DFT results

Within MS-PBEl, ordered Sn0.25Ge0.5Si0.25Se2 in P-4 (remark: doubtful: it relaxed to a cell whose proportions differ from the given one's by over 8%) is found to have a median energy of optical transitions of 5.001 eV. Within PET-OMat-S (machine-learned potential), Sc4SeTe2 in R-3m (+0.5% biaxial strain in the (11-20) plane) is found to have an average volume per atom of 24.8 A^3/atom. Within hybrid DFT (HSE06), Pb3S2Sn3Te4 in Pm (+1% uniaxial strain along [100], other dimensions held) is found to have a mean distance to the closest neighbouring atom of 2.908 Å, a shortest center-to-vertex distance in the Sn coordination polyhedron of 2.671 Å and a maximum distance from Sn to its first-shell neighbors of 3.591 Å. Cl2CoF2Na2 in C2/m (spins parallel) was studied in DFT (r2SCAN), where its maximum spin magnetic moment on a single atom equals 2.514 Bohr magnetons. NPtTi2V in P4/mmm (-0.5% biaxial strain in the (110) plane) was studied in PET-OMAD-S (machine-learned potential), where its E_strained − E_unstrained equals 0.787 meV per atom and its half-trace of the in-plane stress tensor (compression negative) equals -2.000 GPa. moncheite (PtTe2) (-1% biaxial strain in the (0001) plane) was studied in DFT (r2SCAN), where its unit-cell parameter a equals 4.006 Å, its mean distance to the closest neighbouring atom equals 2.696 Å, its shortest center-to-vertex distance in the Te coordination polyhedron equals 2.696 Å and its maximum distance from Te to its first-shell neighbors equals 2.696 Å. When unstrained PtTe2 (CdI2 type, P-3m1) is measured, a = 4.02 Å. HfMo2Sn in P2_1/m was studied in PET-OMat-S (machine-learned potential), where its formation energy from the elements equals -0.04 eV per atom. Within HSE06+D3, HfSe3 in P2_1/m is found to have a shortest center-to-vertex distance in the Se coordination polyhedron of 2.343 Å and a maximum distance from Se to its first-shell neighbors of 2.856 Å. Within DFT (LDA), PtRu in Pm-3m is found to have an average volume per atom of 14.2 A^3/atom. Within PET-OMat-S+D3(BJ) (machine-learned potential), Al6SSe5 in P3m1 (at 2 GPa) is found to have an average volume per atom of 22.7 A^3/atom. Ca2NiO6Pd in R3 was studied in DFT (r2SCAN), where its formation energy from the elements equals -1.74 eV per atom. BiO4Sb in I4_1/amd was studied in LAK, where its formation energy from the elements equals -1.44 eV per atom. Within DFT (PBEsol), Co2Ga3Mn in P4/mmm (at 4 GPa) is found to have a D(E) averaged from about 0.2 eV below to about 0.2 eV above EF of 0.429 states/eV per atom, a spin polarization near the Fermi level of -6.16 %, a maximum spin magnetic moment on a single atom of 2.250 Bohr magnetons, a MAE (positive for easy axis) of 0.076 meV per atom, a magnetocrystalline anisotropy energy density (positive for an easy axis) of 1.042 MJ/m³ and an orbital contribution to the magnetic moment of the most magnetic element of 0.027 Bohr magnetons. Se4SnTa2 in Imm2 was studied in DFT (r2SCAN), where its average volume per atom equals 24.0 A^3/atom. Within DFT (LDA), ordered PbSe0.5S0.5 in P4/mmm (-0.75% biaxial strain in the (001) plane) is found to have an average volume per atom of 25.8 A^3/atom. Within DFT (r2SCAN), BeHgSe4Si in I-4 is found to have a ρ of 5.551 g/cm^3, a mean distance to the closest neighbouring atom of 2.324 Å, a unit-cell parameter a of 5.674 Å, a c-axis lattice parameter of 10.29 Å and an average of the 4 shortest interatomic distances from the Si site of 2.291 Å. Within r2SCAN+rVV10, S2Se2SnW in C2/m is found to have an average of the 6 shortest interatomic distances from the W site of 2.469 Å. Pb2Se3 in R-3m was studied in DFT (LDA), where its calculated bandgap energy equals 0.00 eV. Within DFT (r2SCAN), GaNiTa in P-62m is found to have a formation energy from the elements of -0.35 eV per atom. Cs3PbSb3 in Cm was studied in DFT (PBEsol), where its average volume per atom equals 43.9 A^3/atom. Mo4V5 in P-3m1 was studied in r2SCAN+SOC, where its D(E) averaged from about 0.2 eV below to about 0.2 eV above EF equals 0.868 states/eV per atom. Within DFT (LDA), CdB2O4 in I4/m is found to have a direction-averaged hole mass mh (harmonic mean) of 1.408 m_0. AsCaCu4Sb in Cmmm was studied in SCAN, where its D(E) averaged from about 0.4 eV below to about 0.4 eV above EF equals 0.225 states/eV per atom. Within mTASK, MgMoN2 in P6_3/mmc (+4.5% shear strain between [11-20] and [0001]) is found to have a threshold energy for strong absorption (10 per micrometer) of 2.393 eV, a R(589 nm) of 34.38 %, an index of refraction n for 589 nm light of 3.832, an imaginary refractive index (589 nm) of 0.104, an index of refraction n for 193 nm light of 2.965 and an imaginary refractive index (193 nm) of 1.762. Sc2MnCuAl4 in Amm2 was studied in SevenNet-l3i5 (machine-learned potential), where its Voigt–Reuss–Hill shear modulus equals 33.87 GPa, its Hill-averaged Young's modulus equals 90.53 GPa, its VRH Poisson's ratio equals 0.337, its longitudinal sound velocity vl (polycrystalline) equals 5.867 km/s, its aggregate shear-wave velocity VS equals 2.912 km/s and its θD from the mean sound velocity equals 382.6 K. Within rev-vdW-DF2, Bi2S2Se in R-3m is found to have a formation energy from the elements of -0.42 eV per atom. α-O4Sr2V was studied in DFT (LDA), where its total magnetic moment per atom equals 0.11 Bohr magnetons per atom. Within SG4, ordered HgAlSe0.5Te1.5 in C2 (remark: doubtful: it relaxed to a cell whose proportions differ from the given one's by over 8%) is found to have an average volume per atom of 27.5 A^3/atom. Within PBEsol+DMFT, Bi2FeNiZr4 in Pm is found to have a largest screened d-shell local moment in the paramagnetic phase of 0.264 Bohr magnetons, a largest unscreened (instantaneous) d-shell local moment of 1.781 Bohr magnetons and a quasiparticle mass renormalization of 1.121. Within DFT (r2SCAN), B2Cr2Pt in Immm (on the lattice of Cr2NiB2) is found to have a mean distance to the closest neighbouring atom of 1.899 Å and an average of the 4 shortest interatomic distances from the Pt site of 2.046 Å. In2MgSSeTe2 in P1 (P1 order with 67% unlike pairs) was studied in PBE0+SOC, where its calculated bandgap energy equals 2.48 eV. fluorite-type PtSn2 (+1.5% biaxial strain in the (111) plane, other dimensions held) was studied in PET-OMat-S (machine-learned potential), where its E_strained − E_unstrained equals 5.764 meV per atom and its half-trace of the in-plane stress tensor (compression negative) equals 2.562 GPa.